DFT results

Sr₃W₂O₉ in C2/c, Clᵢ
functional: r²SCAN
volume that one added Cl atom takes up: 84.2 Å³
change of the cell's net moment with one Cl atom added: 1 μB

Co9Ge4B2 in I-42m, interstitial Cl
functional: r²SCAN
volume that one added Cl atom takes up: 22.2 Å³
change of the cell's net moment with one Cl atom added: 2.94 μB

BiIn₄Te₃ in I4/mmm, Clᵢ
functional: r2SCAN+rVV10
volume that one added Cl atom takes up: 51.2 Å³
change of the cell's net moment with one Cl atom added: 0.00 μB

Li₅Sr₂Pd₅ in Pmmm, Clᵢ
functional: r²SCAN
volume that one added Cl atom takes up: 42.9 Å³
change of the cell's net moment with one Cl atom added: 0.00 μB

Zr₄CN₃ in R-3m, Clᵢ
functional: r²SCAN
remark: with one N atom pushed out of its site
volume that one added Cl atom takes up: 23.3 Å³